Computed values

vdW-DF2 predicts that δ-aluminum oxyhydroxide (space group No. 31) has a C<sub>33</sub> of 213 GPa, a C<sub>44</sub> of 87.5 GPa and a C<sub>66</sub> of 99.3 GPa.